Calculated properties

## ScZr4TaSi4 (P4/m)
PET-OMat-S (machine-learned potential) results
compression modulus: 133 GPa